1. the reaction SiBrCl2* → SiCl2* + Br* on Sc/Si-terminated ScSi(010) (axes c < a < b): RPBE//rev-vdW-DF2 (remark: not checked against measurements) Δ$_r$E for separately adsorbed species -1.16 eV
2. CH$_3$CCHC(CH$_3$)O* dissociating to CH$_3$CCHCCH$_3$* + O* on Al/Cu-terminated θ-CuAl$_2$(101): optB88-vdW//rev-vdW-DF2 (remark: not checked against measurements; the surface itself rearranges) Δ$_r$E for separately adsorbed species -1.11 eV
3. bare amorphous Al2O3, etch step *AlCl + HCl(g) → *AlCl-Cl + H (on 1 Cl) (HCl splitting its H-Cl bond; once the site has reacted with 1 HCl), at a site with one Al that starts bonded to O at 1.71, O at 1.79, O at 1.82 and Cl at 2.11 Å, 1.11 nm² cell: r²SCAN+rVV10 (remark: not checked against measurements; one patch of a glass that a learned potential made; other bonds change too; the product isn't quite the equation's) ΔE (separated reactants → product) -0.41 eV
4. reaction Ni(NO)* → Ni* + NO* on Ni/Si-terminated NiSi(010) (axes b < a < c): rev-vdW-DF2 (remark: this method puts whole depositions too far uphill) Δ$_r$E for separately adsorbed species -0.51 eV
5. reaction CO$_2$* → CO* + O* on Ru(10$\bar{1}$5) precovered with 8.9 CO per nm², surface cell area 1.35 nm²: RPBE//rev-vdW-DF2 (remark: not checked against measurements; the layer rearranges into a higher form than its reference, and a lower one may exist; the search may have missed a lower arrangement of the layer) Δ$_r$E for separately adsorbed species -0.22 eV
6. dissociation of adsorbed NH$_3$ into adsorbed NH$_2$ and H on CH$_2$CHCH$_2$-precovered Ir(111) (2.9 CH$_2$CHCH$_2$ per nm²), surface cell area 1.03 nm²: optB88-vdW//rev-vdW-DF2 (remark: not checked against measurements) Δ$_r$E for separately adsorbed species 0.01 eV
7. (101) face of α-cristobalite (SiO$_2$) bearing 4.9 single silanols (≡Si–OH) per square nanometre, reaction O-GaEt2* + O → O-GaEt(CH2CH2)* + OH (hydrogen abstraction by a radical; following O-H* + GaEt3 → O-GaEt2* + C2H6; the grafted Ga is bonded to one O and one OH of the surface), 1.63 nm² supercell: r²SCAN+rVV10 (remark: not checked against measurements) ΔE$_{rxn}$ (separated reactants → separated products) -0.44 eV
8. the reaction (MeCp)* → cyclo[C(CH2)CHCHCHCH]* + H* on Al-terminated D023-ZrAl3(110): r²SCAN+rVV10//rev-vdW-DF2 (remark: not checked against measurements) Δ$_r$E for separately adsorbed species 0.33 eV
9. reaction Zr(MeCp)2(CH3)* → Zr(MeCp)2* + CH3* on Si-terminated ZrSi2(021) (axes c < a < b): rev-vdW-DF2 (remark: this method puts whole depositions too far uphill) Δ$_r$E for separately adsorbed species -1.17 eV
10. reaction Ni(C$_2$H$_5$)Cl* + H* → NiCl* + C$_2$H$_6$* on Al-terminated NiAl(100): RPBE//rev-vdW-DF2 (remark: this method puts whole depositions too far uphill) Δ$_r$E for separately adsorbed species 0.01 eV
11. amorphous Hf2Si2O5N2, reaction Si-O + HCl → Si-Cl + H-O of one molecule with one Si-O bond, mean over 3 typical bonds: r²SCAN on r²SCAN+rVV10 geometries (remark: the same calculation in r2SCAN+rVV10 missed its lab check on reaction energies; a learned potential made the glass; the search is unsure in glasses with a metal; many such bonds gave no path; at some sites the attacked bond doesn't fully break) energy of reaction from the separated gas molecule and glass, negative when energetically favored 2.47 eV
12. fluorinated wurtzite ZnO(10-10), with 11.9 F per nm², ligand transfer F* + Al(CH3)2(OCH3) → OCH3* + AlF(CH3)2, which hands OCH3 to a top Zn atom (originally bonded to 4 F and 1 O), 1.34 nm² cell: HSE06-D3(BJ)//r²SCAN+rVV10 (remark: not checked against measurements; other bonds change too; the surface is metastable, as it has a lower form) ΔE$_{rxn}$ (separated reactants → separated products) -0.63 eV, ΔE from separated reactants to adsorbed products, prior to desorption -2.24 eV, ΔE$_{des}$ of the gaseous product 1.61 eV